{"formula": "a-HfO2 with OH coverage of 6.7 nm⁻²", "case": "surface Hf atom (bonded to 6 O, and to Cl of the adsorbate; 1.3 Å below the adsorbate-free surface's top heavy atom) beside reacted SiMe2Cl2 (split into C2H6ClSi (on O) and Cl (on Hf)), coverage 0.84 × 10¹⁴ cm⁻²", "xc": "r2SCAN+rVV10", "remark": "one small patch, and a learned potential made the glass; other products may be lower", "shortest bond length Hf-O [Å]": 2.03, "longest bond length Hf-O [Å]": 2.34, "bond length Hf-Cl (to the adsorbate) [Å]": 2.53}
{"formula": "(101) face of α-cristobalite SiO2 carrying 4.9 NH2 per nm²", "case": "etch step (*O)3Si(OH) + H2O(g) + H2O(g) → (*O)2Si(OH)2 + *OH + H2O(g) (H2O breaking the Si-O back bond, with a second H2O as the proton's relay), 1.63 nm² surface cell", "xc": "r2SCAN+rVV10", "remark": "this method missed its lab check on barriers; a better way to the gas may need less; a lower path may exist; the surface is metastable, as it has a lower form", "overall barrier (largest rise from any state to a later one, desorption included) [eV]": 1.71}
{"formula": "S at the Σ5 (210)[001] symmetric tilt grain boundary in bcc W", "case": "one solute atom per 0.90 nm²", "xc": "DFT (r2SCAN)", "remark": "not checked against measurements", "free-surface segregation energy from a substitutional site in bulk W (negative if bound) (solute left where the cleavage finds it) [eV]": -6.07}
{"formula": "bare In0.5Ga0.5As(110)", "case": "C atom (bonded to 3 H and C) of intact adsorbed acetic acid, coverage 0.69 per nm²", "xc": "PBEsol ΔSCF on r2SCAN+rVV10 geometries", "remark": "not checked against measurements; the alloy is an ordered stand-in", "core-level C 1s binding-energy shift (relative to C bonded to 3 H and C in gaseous AcOH) [eV]": -0.93}
{"formula": "midpoint configuration between AbC AcB and AbC BaC in antiparallel-stacked bilayer CdI2", "case": "site order: bottom to top, uppercase = anion", "xc": "DFT (LDA)", "remark": "not checked against measurements", "energy relative to AbC AcB stacking [meV per unit cell]": 17.76, "interlayer spacing between the facing atomic planes [Å]": 3.431}
{"formula": "TiN(111), with a full layer of NH in the places of the next N", "case": "Hf atom (bonded to 4 Br, and to 3 N of the surface) of intact adsorbed HfBr4, coverage 1.08 per nm²", "xc": "r2SCAN on r2SCAN+rVV10 geometries", "remark": "an idealized termination", "Bader charge of Hf (ground state) [e]": 2.33, "Bader charge of Hf (with the core hole, counting its charge) [e]": 2.16, "adsorbate's gain of Bader electrons with the core hole (which overstates the charge transfer)": 0.85}
{"formula": "SiH3 on Mo(321) in the presence of preadsorbed acac (1.8 ligands/nm²)", "case": "1.67 nm² cell, acac: acetylacetonate", "xc": "r2SCAN+rVV10//rev-vdW-DF2", "remark": "the same calculation in rev-vdW-DF2 missed its lab check on clean surfaces; the layer has a lower arrangement that the search missed; the clean surface's cell may differ in width", "change in adsorption energy from the clean surface (positive if weaker) [eV]": -0.15}
{"formula": "Ir(acac)(CO)2* → Ir(acac)(CO)* + CO* on Ir(211) with 7.7 NH nm⁻² preadsorbed", "case": "1.82 nm² cell, acac: acetylacetonate", "xc": "optB88-vdW//rev-vdW-DF2", "remark": "the same calculation in rev-vdW-DF2 missed its lab check on clean surfaces' barriers; the barrier may be far too high, as the path may not begin at the reactant's lowest pose; the surface itself rearranges; the layer rearranges into a higher form than its reference, and a lower one may exist", "energy of the transition state relative to the gas-phase reactant [eV]": -1.37, "energy of the transition state less that on the clean surface, both relative to the gas [eV]": 2.86}
{"formula": "V_O + NH complex near the a-HfO2/a-In2O3 interface", "case": "2.4 Å into the a-In2O3 from interface 1", "xc": "hybrid DFT (HSE06)", "remark": "one site in one model; the passivant doesn't stay bonded at the defect; the defect moves or rebonds away from this site", "net spin moment (charge state +6) [μB]": 0.00}
{"formula": "the reaction Hf(CH3)(Cp)* → Hf(Cp)* + CH3* on Hf/N-terminated HfN(100)", "xc": "harmonic transition-state theory on rev-vdW-DF2", "remark": "this method missed its lab check on barriers", "log10 of the forward rate constant in s⁻¹ (200 °C)": -1.1, "log10 of the forward rate constant in s⁻¹ (300 °C)": 1.3, "log10 of the forward rate constant in s⁻¹ (400 °C)": 3.0, "log10 of the backward rate constant in s⁻¹ (300 °C, per site at unit coverages)": 7.7}
{"formula": "hexagonal GaN", "case": "vacant N site paired with Mn at the Ga position, net magnetization 4 μB (q = +3), 3 μB (q = +2)", "xc": "DFT (r2SCAN)", "remark": "the spin is unsure; one charge would lose its carrier to a band; this method missed its lab check", "transition level above valence band (+3/+2) [eV]": -0.24, "transition level below conduction band (+3/+2) [eV]": 2.60}
{"formula": "polar orthorhombic (Pca21) Hf0.5Zr0.5O2 with La on 3.12% of the cation sites and H on 1.56% of the anion sites", "case": "stress-free, one quasi-random Zr16Hf15LaO63H cell, uniform polarization reversal with the polar and spacer layers swapping roles", "xc": "r2SCAN+rVV10", "remark": "another path to the same state is lower", "volume per cation site (at the transition state) [Å³]": 36.03, "calculated band gap (at the transition state) [eV]": 4.8}
{"formula": "unfunctionalized RuAl(110)", "case": "ordered monolayer of the alcohol C12H26O (R-OH → RO* + ½ H2, R = dodecyl), molecular coverage 5.32 nm⁻², 2 per periodic cell", "xc": "BEEF-vdW on rev-vdW-DF2 geometries", "remark": "not checked against measurements; r2SCAN+rVV10's magnetism here may be an artefact", "reaction energy per molecule (from the uncoated surface and the gas, negative if favourable) [eV]": -1.33, "work function of the uncoated surface [eV]": 4.91}
{"formula": "clean β-Ga2O3 (010) surface", "case": "ordered monolayer of the sulfonic acid C4H10O3S (R-SO3H → RSO3* + H*, R = butyl, H* on a surface anion), molecular coverage 2.91 nm⁻², 2 per periodic cell", "xc": "optB88-vdW on rev-vdW-DF2 geometries", "remark": "this kind of calculation missed its lab check; such changes were mostly too negative", "change in work function on coating (the step in the vacuum level, with no band bending) [eV]": -0.48}
{"formula": "the reaction H2O* → OH* + H* on Ru(0001) precovered with 9.8 CO per nm²", "case": "1.02 nm² cell", "xc": "harmonic transition-state theory on optB88-vdW//rev-vdW-DF2", "remark": "the same calculation in rev-vdW-DF2 missed its lab check on clean surfaces' barriers; any barrier to entering the layer is left out", "log10 of the reaction probability per collision from the gas (300 °C, if the layer doesn't block it)": -4.9}
{"formula": "a Si dangling bond (backed by two Si and one O) with Al in place of the Si near the interface of HfO2/SiO2 on Si(001)", "case": "0.5 Å into the Si from interface 4, the lower (001) face of Si against SiO2", "xc": "DFT (r2SCAN)", "remark": "one site in one model; one charge is only metastable; the same calculation in HSE06 missed its lab check", "transition level above valence band of Si (0/-1) [eV]": 1.23}
{"formula": "α-Al2O3", "sg": "R-3c", "case": "Cl on O's site next to Zr on Al's site, charge 0, spin 1, about C1 symmetry, nucleus: Zr with 5 O at 2.11 to 2.31 Å and 1 Cl at 2.35 Å, part of the defect and with the most spin", "xc": "hybrid DFT (HSE06)", "remark": "hardly checked against measurements for such a metal; the ground state is unsure; the orbital term is left out, and may be large; the isotropic part lacks core polarization", "axial ⁹¹Zr hyperfine coupling b (A∥ = a + 2b) [MHz]": -10.5}
{"formula": "intragranular diffusion of Ru in bulk Cu", "xc": "DFT (r2SCAN)", "remark": "this method missed its lab check", "activation energy including any defect formation [eV]": 2.39}
{"formula": "otherwise hydrogen-terminated Si(111) surface", "case": "band of the Si-B stretch of BH2 bonded to Si (one mode per cell) at the reacting site after the step BH3(g) → BH2* + H* (at two neighbouring top atoms (bare Si and bare Si)), cell area 1.2 nm²", "xc": "rev-vdW-DF2", "remark": "not checked against measurements; the product may have lower forms", "infrared intensity (per cell, field normal to the surface) [km/mol]": 2.1}
{"formula": "In-Ga-Zn oxide (amorphous, 4:2:3 metal atomic ratio)", "case": "O atom (neighbours Ga at 1.87 Å (which has 4 O), Zn at 2.07 Å (5 O), In at 2.12 Å (6 O), In at 2.30 Å (6 O)), quenched structure 6, no defects, broadening of 1 eV, energy axis shifted so the ZnO peak matches experiment", "xc": "LAK with a full core hole on r2SCAN geometries", "remark": "not checked against measurements; a learned potential made the glass", "peak cross-section of the O K-edge absorption (1st of 4 peaks) [Mb]": 1.04, "peak cross-section of the O K-edge absorption (2nd of 4 peaks) [Mb]": 0.83, "peak cross-section of the O K-edge absorption (3rd of 4 peaks) [Mb]": 0.87, "peak cross-section of the O K-edge absorption (4th of 4 peaks) [Mb]": 0.35}
{"formula": "amorphous In-Ga-Zn oxide (In:Ga:Zn = 2:1:3)", "case": "Zn atom (bonded to 4 O at 1.88 to 2.11 Å), defect-free, quenched sample 4", "xc": "DFT (r2SCAN)", "remark": "such values missed their lab check; a learned potential made the glass", "quadrupole coupling C_Q of ⁶⁷Zn [MHz]": -27.9, "field-gradient asymmetry η": 0.59}
{"formula": "the transition state of the gas-phase protolysis MoCp2Cl2 + HCl → MoCpCl3 + CpH", "case": "singlet path", "xc": "ωB97X-D3(BJ)", "remark": "spin-contaminated", "Mo-C distance (breaking bond) [Å]": 2.34, "Mo-C Mayer bond order (breaking bond)": 0.91, "H-Cl distance (breaking bond) [Å]": 1.51, "H-Cl Mayer bond order (breaking bond)": 0.52, "Mo-Cl distance (forming bond) [Å]": 2.46, "Mo-Cl Mayer bond order (forming bond)": 0.72}
{"formula": "o-ZrO2 (Pca2₁, polar)", "case": "(101)-oriented film at 0% biaxial strain, lowest unconstrained polarization-switching path found for 32 formula units", "xc": "DFT (LDA)", "remark": "not checked against measurements; its saddle is one of uniform reversal", "switching barrier [meV per formula unit]": 39.7}
{"formula": "interstitial-type H defect near the boundary of non-crystalline La2O3 on non-crystalline SiO2", "case": "d = 1.6 Å from interface 2 into a-La2O3, first shell: 1 La / 1 O (charge +1), 4 La (charge -1)", "xc": "hybrid DFT (HSE06)", "remark": "one site in one model; includes a wider rearrangement of the stack; not converged with the cell's size; its depth differs with its charge; this method missed its lab check; includes rebonding", "mass-weighted displacement ΔQ between the charge states (+1/-1) [amu^½ Å]": 23.2}
{"formula": "TiF4* → TiF3* + F* on the Si/Ti-terminated C54-TiSi2(131) surface (lattice parameters a < b < c)", "xc": "RPBE//rev-vdW-DF2", "remark": "the barrier may be too low, as DFT didn't follow the whole path", "activation barrier from the adsorbed reactant [eV]": 0.21, "energy of the transition state relative to the gas-phase reactant [eV]": -1.38}
{"formula": "ordered Hf0.5Zr0.5O2", "sg": "Pc", "case": "vacant O site paired with Ta at the Hf position, polar orthorhombic phase, Hf and Zr in alternate (001) planes, charge -1, on the O site with 2 Hf at 2.12 to 2.24 Å and 2 Zr at 2.15 to 2.26 Å, atom: Ta with 6 O at 1.96 to 2.63 Å, part of the defect", "xc": "HSE06 ΔSCF on r2SCAN geometries", "remark": "such values missed their lab check, which had only other elements; the frozen core may make Ta's shifts 10 to 20% too large", "core-level Ta 4f binding-energy shift (relative to Ta on Hf's site at charge +1) [eV]": -3.36}
{"formula": "amorphous indium gallium oxide with an atomic In:Ga ratio of 1:5", "case": "O atom (bonded to 2 In and 1 Ga; 2.96 Å from the defect) at an O vacancy (charge +2; the missing O was bonded to 3 Ga; nearest metals Ga at 2.1 Å, Ga at 2.5 Å, Ga at 2.8 Å, Ga at 3.1 Å and Ga at 3.2 Å)", "xc": "DFT (r2SCAN)", "remark": "not checked against measurements; a learned potential made the glass; without the cell's charged background, about 0.2 eV higher per unit of positive charge; with the core hole its sign may differ", "initial-state O 1s binding-energy shift (relative to its element's mean in the defect-free film) [eV]": -0.09, "initial-state O 1s binding-energy shift (relative to the same atom without the defect) [eV]": -0.03}
{"formula": "CH3OH* → CH3O* + H* on Si-terminated ZrSi2(021) (c < a < b)", "xc": "r2SCAN+rVV10//rev-vdW-DF2", "remark": "the same calculation in rev-vdW-DF2 missed its lab check", "activation barrier from the adsorbed reactant [eV]": 0.42, "energy of the transition state relative to the gas-phase reactant [eV]": -0.39}
{"formula": "gas-phase ligand exchange Ru(dmpd)2 + AlCl3 → Ru(dmpd)Cl + Al(dmpd)Cl2", "case": "dmpd: 2,4-dimethylpentadienyl", "xc": "r2SCAN-D4//ωB97X-D3(BJ)", "remark": "not checked against measurements", "transition-state enthalpy at 298 K (relative to the separated reactants, singlet path, step 1 of 2) [kJ/mol]": -27.6}
{"formula": "hexagonal ZnS", "sg": "P63mc", "case": "wurtzite-type, stretched along [2-1-10] with transverse and shear stresses relaxed to zero", "xc": "RPBE", "true tensile stress (at 1% tensile strain) [GPa]": 0.82, "true tensile stress (at 2.5% tensile strain) [GPa]": 1.99, "true tensile stress (at 5% tensile strain) [GPa]": 3.79, "true tensile stress (at 7.5% tensile strain) [GPa]": 5.33, "true tensile stress (at 10% tensile strain) [GPa]": 6.58, "true tensile stress (at 12.5% tensile strain) [GPa]": 7.59}
{"formula": "hexagonal La2O3", "sg": "P-3m1", "case": "O interstitial paired with Ge at the La position, charge +2, spin 1/2, about C1 symmetry, nucleus: La with 8 O at 2.31 to 3.20 Å, 2.58 Å from the atom with the most spin", "xc": "hybrid DFT (HSE06)", "remark": "the isotropic part lacks core polarization", "principal ¹³⁹La hyperfine value (smallest in size) [MHz]": -4.93, "principal ¹³⁹La hyperfine value (middle in size) [MHz]": -10.1, "principal ¹³⁹La hyperfine value (largest in size) [MHz]": -10.6}
{"formula": "the aqueous half-reaction [WO2F4]²⁻ + H⁺ + e⁻ ⇌ [WOF4(OH)]²⁻", "xc": "r2SCAN-D4/SMD//B3LYP-D4 with 12 explicit outer waters", "remark": "the method's mean absolute error on like measurements is 0.30 V", "standard reduction potential vs SHE [V]": -0.70}